[DFT-r2SCAN] ordered Ge₀.₄₃₇₅Si₀.₅₆₂₅(100) slab (#6), top layer Ge₃Si, then GeSi₃, from the bulk band edges: IP = 4.9 eV
[DFT-HSE06] KAgF₄(001) slab (#140), top layer a half layer of Ag, then 2 F, from the bulk band edges: CBM depth below vacuum = 6.9 eV